## Ba₂AuF₆ (space group No. 64)
DFT (r2SCAN) results
volume magnetization μ_0M: 0.076 T